DFT results

* ilmenite-type O3SnZn(0001) slab (No. 148), film thickness 9.5 Å: DFT-PBE surface energy σ 0.33 J/m2
* D022 Al3V(1 0 0) slab (No. 139), film thickness 3.7 Å: MACE-MPA-0 (machine-learned potential) surface energy σ 1.66 J/m2
* Zn2SeS (Pmn21), (100) surface, 7.8 Å film: PET-OMat-S+D3(BJ) (machine-learned potential) surface energy σ 0.53 J/m2
* zinc blende GaSb(1 1 0) slab (No. 216), film thickness 8.8 Å: rev-vdW-DF2 (remark: doubtful: it includes the strain energy of another functional's geometry) surface energy σ 0.55 J/m2
* CdSnTe2(11-20) slab (No. 166), film thickness 8.6 Å: LDA (VWN) (remark: doubtful: it includes the strain energy of another functional's geometry) surface energy σ 0.40 J/m2
* CoFeNi(11-20) slab (No. 156), film thickness 5.0 Å: PW91 (remark: doubtful: it includes the strain energy of another functional's geometry) surface energy σ 2.52 J/m2
* GeRh(11-20) slab (No. 186), film thickness 3.7 Å: DFT (LDA) (remark: doubtful: it includes the strain energy of another functional's geometry) surface energy σ 0.50 J/m2
* Pd4Au3Ag2In3 (Imm2), (010) surface, 12.6 Å film: DFT-r2SCAN (remark: doubtful: it includes the strain energy of another functional's geometry) surface energy σ 1.12 J/m2
* TiMo (P21/m), (001) surface, 15.2 Å film: PET-MAD-S 1.6 (machine-learned potential) surface energy σ 2.65 J/m2
* N2TaW(1 0 0) slab (No. 44), film thickness 7.3 Å: DFT-PBE surface energy σ 2.29 J/m2
* CoMnPd2(1 1 0) slab (No. 47), film thickness 6.7 Å: PET-OMat-S (machine-learned potential) surface energy σ 1.46 J/m2
* Cu2GeSe4(1 0 1) slab (No. 121), film thickness 9.5 Å: PET-OMat-S (machine-learned potential) surface energy σ 0.26 J/m2